At the r²SCAN level, cubic RhFe₃ (Fm3̄m) shows an imaginary part of the interband dielectric function at 3 eV of 16 and an imaginary part of the interband dielectric function at 5 eV of 7.0.
At the r²SCAN level, cubic CuCo₆La₁₂ (Im3̄) shows a Cu 3d electron count per atom (filled states) of 9.8 and a Cu 3d-band center vs. E_F (occupied states) of -2.38 eV.
At the HSE level, tetragonal chromium tetrafluoride (I4₁md) shows a max abs(m) in Cr atomic spheres of 1.57 Bohr magnetons.
According to r²SCAN, cubic FeMnNbSi (F4̄3m) has a calculated band gap of 0.19 eV.
At the r²SCAN level, La2IrAgIn (P21/m) shows a maximum ρλ over the transport axes of 37.1 ×10⁻¹⁶ Ω m².
At the r²SCAN level, hexagonal RaGaBO₃F₂ (P6₃/m) shows an energy separation ΔE to the next valence band of 0.00 eV.
According to r²SCAN, orthorhombic Cu₂YCaSi₄ (Amm2) has an imaginary part of the interband dielectric function at 3 eV of 14 and an imaginary part of the interband dielectric function at 5 eV of 8.6.
At the r²SCAN+rVV10 level, triclinic C₁₆H₁₂Cl₃NO₃ (P1̄) shows an E_form of -0.14 eV per atom.